With LDA, we obtain for Mn2ZrSnO6 (R3) an electron effective mass of 0.40 electron masses. Calculations on BBaF4I (F-43m, no. 216) with PBE yield a volume of 20 Å³ per atom. Experimentally, SiC (P63mc) has a band gap of 3.3 eV (2H, 298 K, indirect, approximate). Calculations on wurtzite silicon carbide with GFN1-xTB (tight binding) yield a theoretical band gap of 2.7 eV. Measurements on SnO2 (P42/mnm) find a static permittivity of 9 (ceramic). With PBE, we obtain for tin dioxide (P3_221, no. 154) a static dielectric constant of 8. With LDA, we obtain for CoCuMnPt (Pmmm, no. 47) (remark: doubtful) a mean Fermi velocity of 2.630 10⁵ m/s. Calculations on Cu2Ni6PdSn3 (P-3m1, no. 164) (under an applied pressure of 6 GPa) with PET-MAD-S 1.6 (machine-learned potential) yield a volume of 13 Å³ per atom. Calculations on hexagonal boron nitride ([1-100] axis strained uniaxially by -0.8%) with rev-vdW-DF2 yield an energy relative to the unstrained cell of 1.573 meV/atom and a uniaxial stress, positive in tension of -6.802 GPa. Calculations on RhCoAl2 (C2/m) with r²SCAN (remark: not the ground state) yield a density of states within about 0.2 eV of the Fermi level of 0.533 states/eV per atom, a mean Fermi velocity of 4.404 10⁵ m/s, a spin polarisation near the Fermi level of -32.77 % and a largest spin moment on one atom of 1.323 μB. Calculations on HfMn2O6Ti (R3, no. 146) (-1% biaxial strain parallel to (0001)) with PBEsol yield a magnetic moment of 0.0 μB per atom. With PBEsol, we obtain for wurtzite GaSb (P63mc) a lowest optical phonon at the zone centre (negative if imaginary) of 37.89 cm⁻¹. Calculations on CoTi (Pm-3m, no. 221) with PBE (remark: doubtful) yield a magnetic moment of 0.4 μB per atom. With rigid-ion Morse (force field), we obtain for BaCaO6Zr2 (Amm2, no. 38) (remark: without LO-TO splitting) a highest zone-center phonon of 892 cm⁻¹.